crystal & space group & system & theory & computed widest gap near the Fermi level [eV] & computed gap between filled and empty levels [eV] \\
\hline
BaInVF6 & P3m1 & neutral copper at an interstitial site, supercell of 27 atoms & r2SCAN+D3(BJ)-ATM & 1.830 & 0.027 \\